[vdW-DF-cx] TaMoS2Se2 (P3m1), neutral S vacancy (next to 3 Mo), 24-atom cell: density of electronic states g(E) within roughly 0.4 eV on either side of the Fermi level = 0.461 states/eV per atom
[DFT-PBE] t-zirconium oxide, neutral interstitial oxygen (O_i), 24-atom cell, O-rich (remark: doubtful: it includes the strain energy of another functional's geometry): energy of formation = 1.98 eV